## monoclinic La4AuBr5 (lanthanum gold bromide) (space group C2/m)
PET-OMat-S (machine-learned potential) results
formation enthalpy: -1.6 eV/atom

## cubic Sr2AgBi intermetallic (space group Fm-3m)
DFT-HSE06 results
remark: doubtful: it includes the strain energy of another functional's geometry
formation enthalpy: -0.7 eV/atom

## orthorhombic CsRbGeCl3Br (space group Amm2)
rSCAN results
remark: doubtful: it includes the strain energy of another functional's geometry
formation enthalpy: -1.6 eV/atom

## monoclinic Ga2Se5 (gallium selenide) (space group C2/m)
r2SCAN+D3(BJ) results
formation enthalpy: -0.5 eV/atom

## tetragonal MoWPt6Cu4 intermetallic (space group I4/mmm)
DFT-r2SCAN results
formation enthalpy: -0.2 eV/atom

## Ba2Ag2Cu2Se3S (space group Cm)
DFT-PBEsol results
formation enthalpy: -0.9 eV/atom

## monoclinic Sn2SSe3 (space group Cm), atomically thin sheet, layer count 1
rVV10 results
formation enthalpy: -0.2 eV/atom

## monoclinic CaMnCl4 (calcium manganese chloride) (space group P2/m)
DFT-HSE06 results
remark: doubtful: it includes the strain energy of another functional's geometry
formation enthalpy: -2.0 eV/atom

## α-tellurium dioxide
DFT-PBEsol results
formation enthalpy: -1.1 eV/atom
measured: formation enthalpy -77.58 kcal/mol (291 K)

## cubic Cs3IrH6 (cesium iridium hydride) (space group Fm-3m)
DFT-HSE06 results
formation enthalpy: -0.4 eV/atom

## Pb3Hg3SeTe5 (space group Cm)
DFT (LDA) results
remark: doubtful: it includes the strain energy of another functional's geometry
formation enthalpy: -0.1 eV/atom

## tetragonal HfTi2Al2 intermetallic (space group P4/mbm)
mBEEF results
remark: doubtful: it includes the strain energy of another functional's geometry
formation enthalpy: -0.3 eV/atom

## monoclinic Cd4Zn2Se3STe2 (space group Cm)
MACE-MPA-0 (machine-learned potential) results
formation enthalpy: -0.5 eV/atom

## tetragonal Sc3AuAl2 intermetallic (space group P4/mmm)
DFT-HSE06 results
remark: doubtful: it includes the strain energy of another functional's geometry
formation enthalpy: -0.6 eV/atom

## Mn3Co7 (space group P4/mmm)
PET-OMat-S (machine-learned potential) results
remark: not the ground state
formation enthalpy: 0.0 eV/atom

## monoclinic Zr4SnSe10 (zirconium tin selenide) (space group C2/m)
MACE-MPA-0 (machine-learned potential) results
remark: doubtful: it includes the strain energy of another functional's geometry
formation enthalpy: -1.1 eV/atom